First-principles data

Crystal, Symmetry, System, Theory, Remark, Largest atomic spin magnetic moment [Bohr magnetons]
LiRuF₆, R-3, -, GGA-PBE, -, 2.088
GaVCGe, P3m1, at 1.5 GPa, revPBE, doubtful, 1.506
Mn₂P₂O₇, P2₁/c, "(001)-plane biaxial strain: +1.6%, cell clamped out of plane", HSE06, not the ground state, 4.614
VCo₂Au, P6₃mc, -, GGA-PBE, -, 1.890